Relaxed structures from a DFT study of Ir(CH2CHCH2)(CO) adsorbed on Ir(100)

They can include metastable forms and reference structures, such as a clean host or a free molecule. Learned potentials proposed many of the starting structures, and made any amorphous part.

A slab (C4H5Ir81O), relaxed in rev-vdW-DF2 with the first 48 atoms held:
91
Lattice="10.9144 0 0 0 10.9144 0 0 0 25" pbc="T T F"
Ir 0 0 6
Ir 2.729 0 6
Ir 5.457 0 6
Ir 8.186 0 6
Ir 0 2.729 6
Ir 2.729 2.729 6
Ir 5.457 2.729 6
Ir 8.186 2.729 6
Ir 0 5.457 6
Ir 2.729 5.457 6
Ir 5.457 5.457 6
Ir 8.186 5.457 6
Ir 0 8.186 6
Ir 2.729 8.186 6
Ir 5.457 8.186 6
Ir 8.186 8.186 6
Ir 1.364 1.364 7.929
Ir 4.093 1.364 7.929
Ir 6.822 1.364 7.929
Ir 9.55 1.364 7.929
Ir 1.364 4.093 7.929
Ir 4.093 4.093 7.929
Ir 6.822 4.093 7.929
Ir 9.55 4.093 7.929
Ir 1.364 6.822 7.929
Ir 4.093 6.822 7.929
Ir 6.822 6.822 7.929
Ir 9.55 6.822 7.929
Ir 1.364 9.55 7.929
Ir 4.093 9.55 7.929
Ir 6.822 9.55 7.929
Ir 9.55 9.55 7.929
Ir 0 0 9.859
Ir 2.729 0 9.859
Ir 5.457 0 9.859
Ir 8.186 0 9.859
Ir 0 2.729 9.859
Ir 2.729 2.729 9.859
Ir 5.457 2.729 9.859
Ir 8.186 2.729 9.859
Ir 0 5.457 9.859
Ir 2.729 5.457 9.859
Ir 5.457 5.457 9.859
Ir 8.186 5.457 9.859
Ir 0 8.186 9.859
Ir 2.729 8.186 9.859
Ir 5.457 8.186 9.859
Ir 8.186 8.186 9.859
Ir 1.362 1.362 11.839
Ir 4.09 1.369 11.821
Ir 6.825 1.358 11.832
Ir 9.56 1.353 11.844
Ir 1.372 4.093 11.816
Ir 4.106 4.11 11.787
Ir 6.831 4.093 11.808
Ir 9.565 4.077 11.827
Ir 1.367 6.825 11.813
Ir 4.093 6.832 11.808
Ir 6.816 6.821 11.805
Ir 9.549 6.807 11.803
Ir 9.532 9.531 11.802
Ir 1.352 9.567 11.848
Ir 4.08 9.56 11.83
Ir 6.812 9.553 11.828
Ir 5.436 0.004 13.645
Ir 5.464 2.745 13.629
Ir 8.18 2.745 13.635
Ir 0.005 5.454 13.634
Ir 2.741 5.469 13.628
Ir 5.461 5.461 13.632
Ir 8.185 5.458 13.634
Ir 2.725 8.184 13.639
Ir 5.455 8.183 13.638
Ir 8.175 8.156 13.625
Ir 10.902 8.153 13.626
Ir 2.736 0.008 13.71
Ir 0.015 2.746 13.699
Ir 2.781 2.794 13.661
Ir 8.184 10.904 13.68
Ir 10.842 10.853 13.78
Ir 1.371 1.359 15.446
C 8.639 10.899 15.755
C 10.084 10.585 15.906
H 10.295 9.507 15.978
H 8.372 0.975 16.153
H 7.985 10.12 16.177
C 2.42 2.296 16.676
C 0.012 0.497 16.793
H 10.398 1.312 17.31
O 3.092 2.869 17.426
H 0.629 10.83 17.496

A slab (C4H5Ir81O), relaxed in rev-vdW-DF2 with the first 48 atoms held:
91
Lattice="10.9144 0 0 0 10.9144 0 0 0 25" pbc="T T F"
Ir 0 0 6
Ir 2.729 0 6
Ir 5.457 0 6
Ir 8.186 0 6
Ir 0 2.729 6
Ir 2.729 2.729 6
Ir 5.457 2.729 6
Ir 8.186 2.729 6
Ir 0 5.457 6
Ir 2.729 5.457 6
Ir 5.457 5.457 6
Ir 8.186 5.457 6
Ir 0 8.186 6
Ir 2.729 8.186 6
Ir 5.457 8.186 6
Ir 8.186 8.186 6
Ir 1.364 1.364 7.929
Ir 4.093 1.364 7.929
Ir 6.822 1.364 7.929
Ir 9.55 1.364 7.929
Ir 1.364 4.093 7.929
Ir 4.093 4.093 7.929
Ir 6.822 4.093 7.929
Ir 9.55 4.093 7.929
Ir 1.364 6.822 7.929
Ir 4.093 6.822 7.929
Ir 6.822 6.822 7.929
Ir 9.55 6.822 7.929
Ir 1.364 9.55 7.929
Ir 4.093 9.55 7.929
Ir 6.822 9.55 7.929
Ir 9.55 9.55 7.929
Ir 0 0 9.859
Ir 2.729 0 9.859
Ir 5.457 0 9.859
Ir 8.186 0 9.859
Ir 0 2.729 9.859
Ir 2.729 2.729 9.859
Ir 5.457 2.729 9.859
Ir 8.186 2.729 9.859
Ir 0 5.457 9.859
Ir 2.729 5.457 9.859
Ir 5.457 5.457 9.859
Ir 8.186 5.457 9.859
Ir 0 8.186 9.859
Ir 2.729 8.186 9.859
Ir 5.457 8.186 9.859
Ir 8.186 8.186 9.859
Ir 1.365 1.366 11.82
Ir 4.092 1.364 11.817
Ir 6.819 1.365 11.817
Ir 9.55 1.365 11.822
Ir 1.368 4.086 11.812
Ir 4.094 4.091 11.817
Ir 6.815 4.087 11.812
Ir 9.548 4.102 11.833
Ir 1.355 6.82 11.832
Ir 4.093 6.821 11.822
Ir 6.831 6.82 11.833
Ir 9.551 6.823 11.817
Ir 9.548 9.541 11.831
Ir 1.375 9.561 11.804
Ir 4.095 9.551 11.819
Ir 6.815 9.553 11.812
Ir 5.457 0.001 13.64
Ir 8.183 0.003 13.636
Ir 0.003 2.726 13.639
Ir 2.73 2.729 13.64
Ir 5.456 2.728 13.641
Ir 8.181 2.723 13.637
Ir 2.731 5.455 13.637
Ir 5.452 5.452 13.637
Ir 2.727 8.191 13.636
Ir 5.454 8.189 13.639
Ir 0.005 10.913 13.636
Ir 2.727 10.913 13.639
Ir 8.179 5.45 13.684
Ir 0.022 5.451 13.682
Ir -0.001 8.185 13.67
Ir 8.178 8.209 13.681
Ir 9.496 6.77 15.532
H 0.474 8.725 16.332
C 8.401 5.649 16.542
H 1.182 6.365 16.727
H 9.009 9.357 16.728
C 10.723 8.037 16.863
C 0.202 6.689 17.078
C 9.364 8.387 17.079
O 7.752 4.984 17.235
H 10.701 6.126 17.916
H 8.814 7.954 17.916

A slab (C4H5Ir81O), relaxed in rev-vdW-DF2 with the first 48 atoms held:
91
Lattice="10.9144 0 0 0 10.9144 0 0 0 25" pbc="T T F"
Ir 0 0 6
Ir 2.729 0 6
Ir 5.457 0 6
Ir 8.186 0 6
Ir 0 2.729 6
Ir 2.729 2.729 6
Ir 5.457 2.729 6
Ir 8.186 2.729 6
Ir 0 5.457 6
Ir 2.729 5.457 6
Ir 5.457 5.457 6
Ir 8.186 5.457 6
Ir 0 8.186 6
Ir 2.729 8.186 6
Ir 5.457 8.186 6
Ir 8.186 8.186 6
Ir 1.364 1.364 7.929
Ir 4.093 1.364 7.929
Ir 6.822 1.364 7.929
Ir 9.55 1.364 7.929
Ir 1.364 4.093 7.929
Ir 4.093 4.093 7.929
Ir 6.822 4.093 7.929
Ir 9.55 4.093 7.929
Ir 1.364 6.822 7.929
Ir 4.093 6.822 7.929
Ir 6.822 6.822 7.929
Ir 9.55 6.822 7.929
Ir 1.364 9.55 7.929
Ir 4.093 9.55 7.929
Ir 6.822 9.55 7.929
Ir 9.55 9.55 7.929
Ir 0 0 9.859
Ir 2.729 0 9.859
Ir 5.457 0 9.859
Ir 8.186 0 9.859
Ir 0 2.729 9.859
Ir 2.729 2.729 9.859
Ir 5.457 2.729 9.859
Ir 8.186 2.729 9.859
Ir 0 5.457 9.859
Ir 2.729 5.457 9.859
Ir 5.457 5.457 9.859
Ir 8.186 5.457 9.859
Ir 0 8.186 9.859
Ir 2.729 8.186 9.859
Ir 5.457 8.186 9.859
Ir 8.186 8.186 9.859
Ir 6.809 1.35 11.842
Ir 1.365 1.359 11.828
Ir 4.077 1.385 11.803
Ir 9.54 1.356 11.829
Ir 1.355 4.095 11.803
Ir 4.088 4.104 11.803
Ir 6.824 4.091 11.812
Ir 9.55 4.086 11.811
Ir 1.365 6.823 11.807
Ir 4.103 6.83 11.818
Ir 6.83 6.826 11.82
Ir 9.559 6.813 11.799
Ir 9.545 9.548 11.827
Ir 1.376 9.56 11.831
Ir 4.101 9.556 11.842
Ir 6.814 9.555 11.831
Ir 8.183 2.733 13.638
Ir 10.913 2.733 13.64
Ir 2.717 2.764 13.626
Ir 5.446 2.759 13.624
Ir 8.194 5.449 13.629
Ir 0.001 5.455 13.634
Ir 2.727 5.459 13.631
Ir 5.457 5.455 13.631
Ir 0.008 8.173 13.634
Ir 2.723 8.162 13.633
Ir 10.899 10.913 13.642
Ir 2.685 0.002 13.695
Ir 8.18 0.001 13.698
Ir 8.218 8.146 13.675
Ir 5.456 8.151 13.677
Ir 5.434 0.044 13.759
Ir 6.868 9.526 15.502
H 3.139 0.066 15.562
C 4.305 0.188 15.562
H 4.462 1.199 15.963
C 4.877 10.023 16.4
C 8.043 8.508 16.547
H 4.312 9.088 16.458
O 8.734 7.893 17.243
C 5.921 10.263 17.325
H 6.278 0.371 17.487
H 6.054 9.582 18.167

A slab (C4H5Ir81O), relaxed in rev-vdW-DF2 with the first 48 atoms held:
91
Lattice="10.9144 0 0 0 10.9144 0 0 0 25" pbc="T T F"
Ir 0 0 6
Ir 2.729 0 6
Ir 5.457 0 6
Ir 8.186 0 6
Ir 0 2.729 6
Ir 2.729 2.729 6
Ir 5.457 2.729 6
Ir 8.186 2.729 6
Ir 0 5.457 6
Ir 2.729 5.457 6
Ir 5.457 5.457 6
Ir 8.186 5.457 6
Ir 0 8.186 6
Ir 2.729 8.186 6
Ir 5.457 8.186 6
Ir 8.186 8.186 6
Ir 1.364 1.364 7.929
Ir 4.093 1.364 7.929
Ir 6.822 1.364 7.929
Ir 9.55 1.364 7.929
Ir 1.364 4.093 7.929
Ir 4.093 4.093 7.929
Ir 6.822 4.093 7.929
Ir 9.55 4.093 7.929
Ir 1.364 6.822 7.929
Ir 4.093 6.822 7.929
Ir 6.822 6.822 7.929
Ir 9.55 6.822 7.929
Ir 1.364 9.55 7.929
Ir 4.093 9.55 7.929
Ir 6.822 9.55 7.929
Ir 9.55 9.55 7.929
Ir 0 0 9.859
Ir 2.729 0 9.859
Ir 5.457 0 9.859
Ir 8.186 0 9.859
Ir 0 2.729 9.859
Ir 2.729 2.729 9.859
Ir 5.457 2.729 9.859
Ir 8.186 2.729 9.859
Ir 0 5.457 9.859
Ir 2.729 5.457 9.859
Ir 5.457 5.457 9.859
Ir 8.186 5.457 9.859
Ir 0 8.186 9.859
Ir 2.729 8.186 9.859
Ir 5.457 8.186 9.859
Ir 8.186 8.186 9.859
Ir 4.081 1.35 11.842
Ir 6.824 1.366 11.81
Ir 9.558 1.369 11.832
Ir 1.363 4.087 11.83
Ir 4.079 4.074 11.83
Ir 6.812 4.096 11.805
Ir 9.543 4.1 11.8
Ir 1.366 6.821 11.809
Ir 4.097 6.806 11.804
Ir 6.826 6.817 11.801
Ir 9.548 6.829 11.805
Ir 4.106 9.538 11.802
Ir 6.836 9.545 11.802
Ir 1.375 9.564 11.846
Ir 9.565 9.564 11.827
Ir 1.369 1.359 11.86
Ir 5.456 2.726 13.633
Ir 8.15 2.74 13.628
Ir 2.731 5.454 13.636
Ir 5.46 5.457 13.635
Ir 8.175 5.467 13.631
Ir 10.904 5.496 13.626
Ir 2.742 8.145 13.62
Ir -0.001 8.186 13.633
Ir 5.474 8.17 13.625
Ir 8.187 8.184 13.635
Ir 5.502 10.9 13.62
Ir 8.187 10.913 13.634
Ir 2.744 2.719 13.713
Ir 10.907 10.898 13.7
Ir 10.8 2.841 13.763
Ir 2.84 10.815 13.796
Ir 1.307 1.448 15.43
C 0.041 2.922 15.839
C 3.256 10.403 15.912
H 3.549 9.344 15.956
H 4.093 0.139 16.203
H 1.252 9.903 16.629
C 2 10.705 16.614
O 10.441 3.534 16.707
C 1.78 0.944 17.432
H 2.626 1.571 17.736
H 0.93 0.955 18.118

A slab (C4H5Ir81O), relaxed in rev-vdW-DF2 with the first 48 atoms held:
91
Lattice="10.9144 0 0 0 10.9144 0 0 0 25" pbc="T T F"
Ir 0 0 6
Ir 2.729 0 6
Ir 5.457 0 6
Ir 8.186 0 6
Ir 0 2.729 6
Ir 2.729 2.729 6
Ir 5.457 2.729 6
Ir 8.186 2.729 6
Ir 0 5.457 6
Ir 2.729 5.457 6
Ir 5.457 5.457 6
Ir 8.186 5.457 6
Ir 0 8.186 6
Ir 2.729 8.186 6
Ir 5.457 8.186 6
Ir 8.186 8.186 6
Ir 1.364 1.364 7.929
Ir 4.093 1.364 7.929
Ir 6.822 1.364 7.929
Ir 9.55 1.364 7.929
Ir 1.364 4.093 7.929
Ir 4.093 4.093 7.929
Ir 6.822 4.093 7.929
Ir 9.55 4.093 7.929
Ir 1.364 6.822 7.929
Ir 4.093 6.822 7.929
Ir 6.822 6.822 7.929
Ir 9.55 6.822 7.929
Ir 1.364 9.55 7.929
Ir 4.093 9.55 7.929
Ir 6.822 9.55 7.929
Ir 9.55 9.55 7.929
Ir 0 0 9.859
Ir 2.729 0 9.859
Ir 5.457 0 9.859
Ir 8.186 0 9.859
Ir 0 2.729 9.859
Ir 2.729 2.729 9.859
Ir 5.457 2.729 9.859
Ir 8.186 2.729 9.859
Ir 0 5.457 9.859
Ir 2.729 5.457 9.859
Ir 5.457 5.457 9.859
Ir 8.186 5.457 9.859
Ir 0 8.186 9.859
Ir 2.729 8.186 9.859
Ir 5.457 8.186 9.859
Ir 8.186 8.186 9.859
Ir 1.353 1.359 11.825
Ir 4.085 1.364 11.827
Ir 6.808 1.374 11.808
Ir 9.545 1.359 11.837
Ir 1.365 4.088 11.809
Ir 4.09 4.096 11.812
Ir 6.817 4.101 11.809
Ir 9.553 4.089 11.812
Ir 1.375 6.814 11.807
Ir 4.098 6.825 11.828
Ir 6.82 6.833 11.837
Ir 9.561 6.821 11.811
Ir 1.359 9.545 11.821
Ir 6.83 9.547 11.825
Ir 4.092 9.554 11.829
Ir 9.546 9.563 11.824
Ir 2.709 0.001 13.642
Ir 0.001 2.738 13.64
Ir 2.728 2.732 13.641
Ir 5.45 2.749 13.638
Ir 8.175 2.751 13.63
Ir 0.007 5.45 13.632
Ir 5.454 5.449 13.645
Ir 2.729 5.453 13.639
Ir 8.19 5.45 13.631
Ir 2.722 8.177 13.638
Ir 0.013 0.011 13.694
Ir 8.141 0.041 13.745
Ir 8.203 8.139 13.657
Ir 0.027 8.159 13.677
Ir 5.466 8.206 13.7
Ir 5.462 10.91 13.675
Ir 9.554 9.503 15.452
C 5.719 8.89 15.728
C 6.043 10.344 15.693
C 7.478 10.791 15.761
H 7.594 0.876 16.202
H 6.511 8.257 16.158
H 4.75 8.687 16.202
H 5.368 0.061 16.291
H 8.052 10.081 16.504
C 10.536 8.527 16.688
O 0.247 7.921 17.453

A slab (C4H5Ir81O), relaxed in rev-vdW-DF2 with the first 48 atoms held:
91
Lattice="10.9144 0 0 0 10.9144 0 0 0 25" pbc="T T F"
Ir 0 0 6
Ir 2.729 0 6
Ir 5.457 0 6
Ir 8.186 0 6
Ir 0 2.729 6
Ir 2.729 2.729 6
Ir 5.457 2.729 6
Ir 8.186 2.729 6
Ir 0 5.457 6
Ir 2.729 5.457 6
Ir 5.457 5.457 6
Ir 8.186 5.457 6
Ir 0 8.186 6
Ir 2.729 8.186 6
Ir 5.457 8.186 6
Ir 8.186 8.186 6
Ir 1.364 1.364 7.929
Ir 4.093 1.364 7.929
Ir 6.822 1.364 7.929
Ir 9.55 1.364 7.929
Ir 1.364 4.093 7.929
Ir 4.093 4.093 7.929
Ir 6.822 4.093 7.929
Ir 9.55 4.093 7.929
Ir 1.364 6.822 7.929
Ir 4.093 6.822 7.929
Ir 6.822 6.822 7.929
Ir 9.55 6.822 7.929
Ir 1.364 9.55 7.929
Ir 4.093 9.55 7.929
Ir 6.822 9.55 7.929
Ir 9.55 9.55 7.929
Ir 0 0 9.859
Ir 2.729 0 9.859
Ir 5.457 0 9.859
Ir 8.186 0 9.859
Ir 0 2.729 9.859
Ir 2.729 2.729 9.859
Ir 5.457 2.729 9.859
Ir 8.186 2.729 9.859
Ir 0 5.457 9.859
Ir 2.729 5.457 9.859
Ir 5.457 5.457 9.859
Ir 8.186 5.457 9.859
Ir 0 8.186 9.859
Ir 2.729 8.186 9.859
Ir 5.457 8.186 9.859
Ir 8.186 8.186 9.859
Ir 1.36 1.351 11.824
Ir 4.088 1.37 11.821
Ir 6.821 1.361 11.829
Ir 9.558 1.367 11.825
Ir 1.375 4.094 11.811
Ir 4.104 4.101 11.807
Ir 6.826 4.089 11.828
Ir 9.549 4.082 11.837
Ir 1.367 6.825 11.812
Ir 4.094 6.826 11.809
Ir 6.818 6.819 11.812
Ir 9.546 6.813 11.809
Ir 9.537 9.541 11.808
Ir 1.359 9.556 11.837
Ir 4.082 9.555 11.825
Ir 6.813 9.55 11.827
Ir 5.438 -0.001 13.642
Ir 5.45 2.738 13.637
Ir 0.004 5.464 13.631
Ir 2.736 5.465 13.632
Ir 5.458 5.461 13.639
Ir 8.182 5.466 13.645
Ir 2.73 8.176 13.64
Ir 5.456 8.183 13.641
Ir 8.179 8.166 13.638
Ir 10.904 8.164 13.63
Ir 8.191 0.004 13.674
Ir 8.194 2.708 13.7
Ir 0.018 2.775 13.657
Ir 2.755 2.755 13.677
Ir 2.742 10.903 13.693
Ir 10.87 10.873 13.745
Ir 1.37 1.412 15.453
C 8.772 0.571 15.692
C 8.447 2.024 15.727
C 10.208 0.126 15.761
H 7.477 2.227 16.2
H 9.238 2.657 16.159
H 10.326 10.043 16.204
H 8.098 10.852 16.29
H 10.777 0.839 16.506
C 2.353 2.392 16.684
O 2.978 3.005 17.444
